Computed values

| crystal | symmetry | case | method | remark | result |
|---|---|---|---|---|---|
| ordered Mg<sub>0.125</sub>Zn<sub>0.875</sub>Se | F-43m | Ge at the Mg position, ordered phase of the alloy | hybrid DFT (HSE06) | - | zero-phonon transition energy for electron capture by the q = +2 defect 1.25 eV; relaxation energy for electron capture in charge state +2 0.56 eV; average vibrational quantum for electron capture by a centre of charge +2 24 meV; lower bound on the HR factor for electron capture at charge +2 22.8; classical activation energy for non-radiative electron capture by a centre of charge +2 0.22 eV; vertical emission energy for radiative electron capture by the +2 state 0.69 eV |
| 1T-HfS<sub>2</sub> | - | Cd at the Hf position | hybrid DFT (HSE06) | not converged with the cell's size; a charge may not be stable | zero-phonon transition energy for electron capture by the q = -1 defect 1.34 eV; relaxation energy for electron capture in charge state -1 0.34 eV; average vibrational quantum for electron capture by a centre of charge -1 24 meV; lower bound on the HR factor for electron capture at charge -1 14.0; classical activation energy for non-radiative electron capture by a centre of charge -1 0.75 eV; vertical emission energy for radiative electron capture by the -1 state 1.00 eV |
| ordered In<sub>0.5</sub>Al<sub>0.5</sub>P | P-4m2 | Mn at the In position | hybrid DFT (HSE06) | this method missed its lab check on levels | zero-phonon transition energy for electron capture by the q = 0 defect 1.83 eV; relaxation energy for electron capture in charge state 0 0.21 eV; average vibrational quantum for electron capture by a centre of charge 0 37 meV; lower bound on the HR factor for electron capture at charge 0 5.7; classical activation energy for non-radiative electron capture by a centre of charge 0 3.13 eV; vertical emission energy for radiative electron capture by the 0 state 1.62 eV |
| rhombohedral LaAlO3 | R-3c | Re on Al's site | r²SCAN with HSE06 band edges | - | zero-phonon transition energy for electron capture by the q = +2 defect 2.97 eV; relaxation energy for electron capture in charge state +2 0.87 eV; average vibrational quantum for electron capture by a centre of charge +2 86 meV; lower bound on the HR factor for electron capture at charge +2 10.1; classical activation energy for non-radiative electron capture by a centre of charge +2 1.28 eV; FWHM at 300 K of the luminescence from electron capture by a centre of charge +2 0.67 eV |
| ordered ZnSe<sub>0.25</sub>S<sub>0.75</sub> | P-43m | As at the S position, ordered phase of the alloy | hybrid DFT (HSE06) | not checked against measurements | zero-phonon transition energy for electron capture by the q = 0 defect 2.01 eV; relaxation energy for electron capture in charge state 0 0.49 eV; average vibrational quantum for electron capture by a centre of charge 0 25 meV; lower bound on the HR factor for electron capture at charge 0 19.2; classical activation energy for non-radiative electron capture by a centre of charge 0 1.19 eV; vertical emission energy for radiative electron capture by the 0 state 1.52 eV |
| c-BAs | - | Cd at the B position | hybrid DFT (HSE06) | not converged with the cell's size; not checked against measurements | zero-phonon transition energy for electron capture by the q = 0 defect 1.33 eV; relaxation energy for electron capture in charge state 0 0.15 eV; average vibrational quantum for electron capture by a centre of charge 0 65 meV; lower bound on the HR factor for electron capture at charge 0 2.3; classical activation energy for non-radiative electron capture by a centre of charge 0 2.27 eV; vertical emission energy for radiative electron capture by the 0 state 1.18 eV |
| Si<sub>2</sub>CN<sub>4</sub> | Aea2 | In at the C position | r²SCAN with HSE06 band edges + a polaron self-interaction correction | this method missed its lab check on levels | zero-phonon transition energy for electron capture by the q = 0 defect 3.82 eV; relaxation energy for electron capture in charge state 0 0.78 eV; average vibrational quantum for electron capture by a centre of charge 0 76 meV; classical activation energy for non-radiative electron capture by a centre of charge 0 2.97 eV; FWHM at 300 K of the luminescence from electron capture by a centre of charge 0 0.61 eV |
| ferroelectric TaLiO<sub>3</sub> | R3c | Sr at the Ta position | r²SCAN with HSE06 band edges + a polaron self-interaction correction | - | zero-phonon transition energy for electron capture by the q = -2 defect 3.69 eV; relaxation energy for electron capture in charge state -2 1.49 eV; average vibrational quantum for electron capture by a centre of charge -2 63 meV; lower bound on the HR factor for electron capture at charge -2 23.5; classical activation energy for non-radiative electron capture by a centre of charge -2 0.81 eV; FWHM at 300 K of the luminescence from electron capture by a centre of charge -2 0.79 eV |
| ordered GeSe<sub>0.25</sub>S<sub>0.75</sub> | P-1 | C at the Ge position, ordered alloy, host site 2i (neighbors: 2 × S, 1 × Se, ⟨d⟩ = 2.47 Å) | hybrid DFT (HSE06) | - | zero-phonon transition energy for electron capture by the q = +1 defect 0.86 eV |
| alpha-AlF<sub>3</sub> | - | Se at the F position | r²SCAN with HSE06 band edges | this method missed its lab check on levels | E<sub>ZPL</sub> (hole capture, initial charge -1) 6.80 eV; relaxation energy for hole capture in charge state -1 1.45 eV; mean phonon energy of the q → q + 1 hole-capture transition with q = -1 67 meV; Huang–Rhys factor (lower bound) for hole capture in the -1 charge state 21.8; ΔE<sub>b</sub> (classical, nonradiative hole capture, q = -1) 4.93 eV; photoluminescence linewidth at 300 K for recombination of a valence-band hole with the defect in charge state -1 0.79 eV |
| ordered Mg<sub>0.25</sub>Zn<sub>0.75</sub>Se | P-43m | Bi at the Zn position, ordered phase of the alloy | DD-RSH-CAM | a lower state may be missing | E<sub>ZPL</sub> (hole capture, initial charge 0) 2.53 eV; relaxation energy for hole capture in charge state 0 0.81 eV; mean phonon energy of the q → q + 1 hole-capture transition with q = 0 16 meV; Huang–Rhys factor (lower bound) for hole capture in the 0 charge state 51.6; ΔE<sub>b</sub> (classical, nonradiative hole capture, q = 0) 0.91 eV; photoluminescence peak energy for radiative recombination of a valence-band hole with the defect in charge state 0 1.72 eV |
| ordered Ga<sub>0.5</sub>Al<sub>0.5</sub>Sb | P-4m2 | Mn in an interstitial position, ordered phase of the alloy | DD-RSH-CAM | a lower state may be missing; this method missed its lab check on levels | E<sub>ZPL</sub> (hole capture, initial charge +1) 0.71 eV; relaxation energy for hole capture in charge state +1 0.06 eV; photoluminescence peak energy for radiative recombination of a valence-band hole with the defect in charge state +1 0.66 eV; photoluminescence linewidth at 300 K for recombination of a valence-band hole with the defect in charge state +1 0.13 eV |
| sphalerite (ZnS) | - | Bi at the Zn position | r²SCAN with HSE06 band edges | - | E<sub>ZPL</sub> (hole capture, initial charge 0) 2.46 eV; relaxation energy for hole capture in charge state 0 0.66 eV; mean phonon energy of the q → q + 1 hole-capture transition with q = 0 22 meV; Huang–Rhys factor (lower bound) for hole capture in the 0 charge state 30.1; ΔE<sub>b</sub> (classical, nonradiative hole capture, q = 0) 1.23 eV; photoluminescence linewidth at 300 K for recombination of a valence-band hole with the defect in charge state 0 0.45 eV |
| cristobalite-like GeSe2 | I-42d | interstitial Pd | hybrid DFT (HSE06) | a lower state may be missing; this method missed its lab check on levels | zero-phonon transition energy for electron capture by the q = +1 defect 1.32 eV; relaxation energy for electron capture in charge state +1 0.24 eV; average vibrational quantum for electron capture by a centre of charge +1 16 meV; classical activation energy for non-radiative electron capture by a centre of charge +1 1.21 eV; vertical emission energy for radiative electron capture by the +1 state 1.08 eV; FWHM at 300 K of the luminescence from electron capture by a centre of charge +1 0.27 eV |
| ordered AlSb<sub>0.5</sub>As<sub>0.5</sub> | P-4m2 | Ti in an interstitial position, ordered phase of the alloy | DD-RSH-CAM | a lower state may be missing; this method missed its lab check on levels | zero-phonon transition energy for electron capture by the q = +2 defect 0.73 eV; relaxation energy for electron capture in charge state +2 0.12 eV; average vibrational quantum for electron capture by a centre of charge +2 36 meV; lower bound on the HR factor for electron capture at charge +2 3.5; classical activation energy for non-radiative electron capture by a centre of charge +2 0.75 eV; vertical emission energy for radiative electron capture by the +2 state 0.61 eV |
| alpha-SnO | P4/nmm | interstitial As | DD-RSH-CAM | an unsure finite-size correction; a lower state may be missing; this method missed its lab check on levels | zero-phonon transition energy for electron capture by the q = 0 defect 0.35 eV; relaxation energy for electron capture in charge state 0 0.49 eV; average vibrational quantum for electron capture by a centre of charge 0 39 meV; lower bound on the HR factor for electron capture at charge 0 12.7; classical activation energy for non-radiative electron capture by a centre of charge 0 0.01 eV |